First-principles data

amorphous InGaZnO_x (In/Ga/Zn molar ratio 1/1/2), O atom (bonded to 1 In and 3 Zn; 3.32 Å from the defect) at an O vacancy (charge 0; the missing O was bonded to 1 Ga and 2 Zn; nearest metals Ga at 1.5 Å, Zn at 1.6 Å, Zn at 1.7 Å, Zn at 3.2 Å and Ga at 3.3 Å) by LAK on r2SCAN geometries (remark: such values missed their lab check; a learned potential made the glass) => nuclear quadrupole coupling constant C_Q of ¹⁷O -2.99 MHz
Ru (0001), bare, HfCl4 adsorbed on a full inhibitor layer of methanesulfonic acid (bound by MeSO3H → CH3SO3* + ½ H2; 5.7 per nm²), supercell area 1.57 nm², p_gas = 10 Pa by transition-state theory on rev-vdW-DF2//r2SCAN+rVV10 (remark: not checked against measurements; with estimated vibrations) => log10 of the equilibrium fractional coverage by the intact molecule at 250 °C, ignoring reactions -0.4
unsupported (101) nanosheet comprising 2 cationic layers of t-ZrO2 (P42/nmc), 4 oxygen per 45 Å² of each face exchanged for 2 fluorine apiece, indices for lattice parameters 3.6, 3.6 and 5.2 Å by HSE06 on r2SCAN+rVV10 geometries (remark: not checked against measurements; the film left that phase as it relaxed, and what it became depends on the search; the phase may yet survive in DFT; the k-mesh can miss a band edge) => mean IE of the two faces 10.64 eV, electron affinity averaged over both surfaces 4.30 eV, theoretical band-gap energy (counting any surface states) 6.34 eV
IrSi (Pnma), N migration by the interstitial mechanism, in the fastest direction, along [010] by RPBE + harmonic transition-state theory on rescaled r2SCAN geometries and vibrations (remark: not checked against measurements; reaching this path from the most stable site may cost more) => log₁₀ D (D in m²/s) at 100 °C -21.3, log₁₀ D (D in m²/s) at 400 °C -14.6, log₁₀ D (D in m²/s) at 800 °C -11.5, activation energy for diffusion from the Arrhenius slope at 400 °C 1.12 eV, log10 of the diffusion pre-exponential factor D0 (m²/s) at 400 °C -6.3
bare Al(110) following oxygen adsorption, 13.3 × 10¹⁴ cm⁻² O added, periodic surface cell, 0.90 nm² in area by r2SCAN+rVV10 (remark: a rebuilt layer, which a real surface needn't reach; from a provisional projection) => mean ICOHP before the modification step for the back bonds to aluminum that remain intact, at a lifted surface aluminum atom bonded to 4 of the added oxygen atoms -2.41 eV, mean ICOHP of the surviving back bonds to aluminum after modification, for a lifted surface aluminum atom bonded to 4 of the added oxygen atoms -0.70 eV
bare Pt(111), ordered monolayer of the thiol C8H18S (R-SH → RS* + ½ H2, R = octyl), 3.75 molecules per nm², 1 per cell by r2SCAN+rVV10 on rev-vdW-DF2 geometries (remark: this kind of calculation missed its lab check; such changes were mostly too negative) => work function shift ΔΦ on coating -2.08 eV
acid dissociation [WO2F(OH)(H2O)2] ⇌ [WO2F(OH)2(H2O)]⁻ + H⁺ in water by r2SCAN-D4/SMD//B3LYP-D4 with 12 explicit outer waters (remark: the same calculation in ωB97M-V/SMD missed its lab check; the method's mean absolute error on like measurements is 2.6 log units) => acid ionization constant (pK_a) at 25 °C -1.2
gas-phase dissociative electron attachment e⁻ + iPr-amd → CH3CNCH(CH3)2 + NiPr⁻, parent molecule: the neutral radical of the N,N'-diisopropylacetamidinato ligand by PBE0-D3(BJ)//ωB97X-D3(BJ) (remark: not checked against measurements) => thermochemical reaction threshold ΔE(0 K) 3.24 eV
antipolar orthorhombic (Pbca) HfO2 with Al on 6.25% of the cation sites and compensating vacancies on 1.56% of the O sites, clamped to the polar phase's (111) plane at -2% biaxial strain, in its own lowest orientation, one quasi-random Hf30Al2O63 cell by DFT-LDA (remark: not checked against measurements; the polar phase is strongly distorted) => ΔE relative to the polar Pca2_1 film -1.9 meV per formula unit
atomic F adsorbed on Mo(110), with half a layer of O in threefold hollows (2×1), adsorbate surface density 0.89 × 10¹⁸ m⁻² by rev-vdW-DF2 => shortest bond length between an F atom of the adsorbate and an Mo atom of the surface 2.11 Å
gaseous ZnEt2, name: diethylzinc (DEZ) by ωB97M-V//ωB97X-D3(BJ) => E(cation, optimized) − E(cation, neutral geometry) -0.44 eV
baddeleyite-type hafnium oxide, hafnium interstitial (Hf_i), charge +4, atom: Hf with 7 O at 1.97 to 2.43 Å and 1 Hf at 2.67 Å, part of the defect by r²SCAN => net Bader charge on Hf in the ground state 2.42 e, change in Hf Bader charge relative to the perfect crystal -0.23 e
single Ca atom on free-standing monolayer 1H-MoS2 with a single Mo vacancy by RPBE on r2SCAN+rVV10 geometries (remark: the same calculation in r2SCAN+rVV10 missed its lab check) => binding energy at the most stable site, relative to the free atom (positive = bound) 5.23 eV, penetration transition-state energy vs. free atom -3.77 eV, ΔE at the most stable site, relative to an adatom on the defect-free sheet -4.48 eV, ETS for penetration vs. adatom on the pristine sheet -3.02 eV
the transition state of the gas-phase protolysis TaCl5 + H2O2 → Ta(OOH)Cl4 + HCl, singlet path by ωB97X-D3(BJ) => length of the developing hydrogen–chlorine bond 1.42 Å, MBO(H···Cl) for the bond being formed 0.68
bare Cu(100), ordered monolayer of the thiol C11H24S (R-SH → RS* + ½ H2, R = undecyl), 5.26 molecules per nm², 2 per cell by rev-vdW-DF2 (remark: not checked against measurements; without the metal adatoms that real thiolates bind) => grafting energy per molecule from the vapour onto the ungrafted surface (favourable when negative) -2.28 eV, reaction energy per unit area relative to the uncoated surface and gas-phase molecules (negative = favorable) -12.0 eV/nm²
amorphous InGaZnO4 of low density (5.24 g/cm³), Ga atom (bonded to 5 O; 3.81 Å from the defect) at an O vacancy holding one H (charge +1; as H on metal; the missing O was bonded to 2 In and 2 Zn; nearest metals In at 2.0 Å, Zn at 2.2 Å, In at 2.2 Å, Zn at 2.3 Å and Ga at 3.4 Å) by r²SCAN (remark: not checked against measurements; a learned potential made the glass; without the cell's charged background, about 0.2 eV higher per unit of positive charge; with the core hole its sign may differ) => Ga 1s binding energy shift in the initial-state approximation, relative to the Ga mean in the pristine film 0.04 eV, initial-state chemical shift of the Ga 1s XPS binding energy from the same atom's defect-free value 0.16 eV
amorphous InGaZnO_x (In/Ga/Zn molar ratio 2/1/1), Zn atom (bonded to 5 O at 1.96 to 2.31 Å), defect-free, melt-quenched sample 7 by LAK on r2SCAN geometries (remark: such values missed their lab check; a learned potential made the glass) => ⁶⁷Zn quadrupole coupling constant (C_Q) -22.0 MHz
As replacing Si at the (113) twin boundary in C54-phase TiSi2, Si-site substitution at a distance of 2.1 Å from the boundary plane, 0.72 nm² per solute atom, lattice parameters ordered a < b < c by r²SCAN (remark: not checked against measurements) => E_seg relative to a substitutional site in bulk TiSi2 (negative if bound) -0.11 eV
zinc-blende indium phosphide, antimony substituting for indium (Sb_In), defect charge +2, concentration 1e20 cm⁻³, carrier-phonon scattering not included by PBEsol (partly with r2SCAN force constants) + T-matrix and Boltzmann transport (remark: the same calculation in r2SCAN missed its lab check on dopants that give free carriers) => average defect scattering rate of 0.5 THz phonons from mass contrast alone 0.00023 ns⁻¹, average defect scattering rate of 1 THz phonons from mass contrast alone 0.0059 ns⁻¹, average defect scattering rate of 1.5 THz phonons from mass contrast alone 0.098 ns⁻¹, average defect scattering rate of 2 THz phonons from mass contrast alone 0.43 ns⁻¹, average defect scattering rate of 3 THz phonons from mass contrast alone 0.046 ns⁻¹
Ta(NH)Br3 adsorbed on N-terminated ε-TaN(10-11) by r2SCAN+rVV10//rev-vdW-DF2 (remark: the same calculation in rev-vdW-DF2 missed its lab check; some starts fell apart, so it may be short-lived) => formation energy (reference phases: Ta(s), HBr(g), NH3(g), H2(g)) -7.82 eV
WOCl4* + SiCl3* → WOCl3* + SiCl4* on tetragonal WSi2(112) (Si termination) by rev-vdW-DF2 (remark: this method missed its lab check; a lower path, on which other bonds change too, may exist; the barrier may be far too high, as the path may not begin at the reactant's lowest pose; further bonds break past the saddle) => energy barrier measured from the isolated adsorbed reactants 2.48 eV
gas-phase ligand-exchange reaction WO2Cl2 + Al(CH3)3 → WO2(CH3)Cl + Al(CH3)2Cl by PW6B95-D3(BJ)//ωB97X-D3(BJ) (remark: not checked against measurements) => enthalpy change of the reaction at 298 K -53.6 kJ/mol
adsorbate-free (111) surface of CoSi2 with Si/Co/Si as its top three atomic layers, C atom (in C4H10AlO; bonded to 3 H and C; one of 2 alike) of reacted AlMe2(OiPr) (split into C4H10AlO (on Co and Si) and CH3 (on Si)), adsorbed at a surface density of 0.91 × 10¹⁴ per cm² by r2SCAN on r2SCAN+rVV10 geometries (remark: other products may be lower) => C Bader charge (ground state) 0.04 e
W (tungsten) (Im-3m, #229), Ni substituting for W at the unstable stacking fault for 1/2[11-1] slip on (112) by r²SCAN (remark: not checked against measurements) => ΔE_seg (site adjacent to the fault plane, nearest position, negative = segregation favored) -1.172 eV